- Mg2SiO4 (space group P-3m1), As substituting for Si, 1 in 6: DFT-r2SCAN net spin magnetic moment per cell 1 Bohr magnetons, highest spin magnetic moment among all atomic sites 0.294 Bohr magnetons
- ordered Hf0.8Zr0.2S2 (space group #164), point defect Ta_{Hf} (site 2 of 2), 1 of 12 replaced: HSE06+D3(BJ) (remark: doubtful) net spin magnetic moment per cell 0.500 Bohr magnetons, highest spin magnetic moment among all atomic sites 0.214 Bohr magnetons
- ordered BiSbSe0.5Te2.5 (space group #12), neutral point defect Va_{Sb}, 40-atom supercell: EV93 (remark: doubtful) net spin magnetic moment per cell 0.075 Bohr magnetons, highest spin magnetic moment among all atomic sites 0.008 Bohr magnetons
- ordered CdS0.6Se0.4 (space group #5), neutral point defect Va_{Cd} (site 3 of 3), 30-atom supercell: DFT-PBEsol (remark: doubtful) net spin magnetic moment per cell 0.430 Bohr magnetons, highest spin magnetic moment among all atomic sites 0.049 Bohr magnetons
- spinel zinc gallate (space group #227), point defect Ni_{Zn}, 1 of 4 replaced: DFT-r2SCAN net spin magnetic moment per cell 2 Bohr magnetons, highest spin magnetic moment among all atomic sites 1.619 Bohr magnetons
- rutile-type nickel(II) fluoride, point defect Cu_{Ni}, 1 of 8 replaced: r2SCAN+rVV10 net spin magnetic moment per cell 1 Bohr magnetons, highest spin magnetic moment among all atomic sites 1.738 Bohr magnetons
- Al3Co3Si (space group #166), neutral point defect Si_{i}, 28-atom supercell: BLYP (remark: doubtful) net spin magnetic moment per cell 0.012 Bohr magnetons
- KS3Tl (space group #9), point defect P_{S} (next to 2 S), 1 of 24 replaced: DFT-r2SCAN net spin magnetic moment per cell 1 Bohr magnetons, highest spin magnetic moment among all atomic sites 0.228 Bohr magnetons
- wurtzite cadmium selenide, point defect Si_{Se}, 1 of 18 replaced: DFT-HSE06 net spin magnetic moment per cell 2 Bohr magnetons, highest spin magnetic moment among all atomic sites 0.369 Bohr magnetons
- lithium hydroxide (space group #129), neutral point defect Va_{H}, 24-atom supercell: DFT (LDA) net spin magnetic moment per cell 1 Bohr magnetons, highest spin magnetic moment among all atomic sites 0.686 Bohr magnetons
- Ca4N4Ti (space group #2), point defect Ta_{Ti}, 1 of 4 replaced: DFT-r2SCAN (remark: doubtful) net spin magnetic moment per cell 0.333 Bohr magnetons, highest spin magnetic moment among all atomic sites 0.018 Bohr magnetons
- Ba2ZrTiN4 (space group P4mm), O substituting for N (next to 1 Zr), 1 in 16: DFT-PBEsol (remark: doubtful) net spin magnetic moment per cell 0.423 Bohr magnetons, highest spin magnetic moment among all atomic sites 0.057 Bohr magnetons
- HKPd (space group #63), neutral point defect Va_{K}, 36-atom supercell: DFT (LDA) (remark: doubtful: the moment doesn't fit the electron count, so bands are partly filled on this k-mesh) net spin magnetic moment per cell 0.659 Bohr magnetons, highest spin magnetic moment among all atomic sites 0.088 Bohr magnetons
- orthorhombic copper germanate, point defect Nb_{Ge}, 1 of 6 replaced: r2SCAN+rVV10 (remark: not the ground state; doubtful: two programs disagree under rVV10) net spin magnetic moment per cell 5 Bohr magnetons
- La2FeAlO6 (space group I4/m), neutral Al vacancy, 40-atom cell: OFR2 (remark: not the ground state) net spin magnetic moment per cell 9 Bohr magnetons, highest spin magnetic moment among all atomic sites 1.937 Bohr magnetons
- CsNa2H3 (space group Immm), Pb substituting for Na, 1 in 18: r2SCAN+rVV10 net spin magnetic moment per cell 1 Bohr magnetons, highest spin magnetic moment among all atomic sites 0.070 Bohr magnetons